Within r2SCAN, intermetallic Ca3Y2Mg4 (space group P-3m1, trigonal) is found to have an absorption of a small sphere in water (400 to 700 nm) of 32 μm²/μm³ and an absorption of a small sphere in water (700 to 1350 nm) of 7.5 μm²/μm³.